optB88-vdW gives Ca1 Pb1 Pd2 (space group Immm, #71) an average volume per atom of 20.8 Å³ per atom.
PET-OMat-S (machine-learned potential) predicts that LaTiZnGe2 (space group I-4m2) has an average volume per atom of 20.5 Å³ per atom.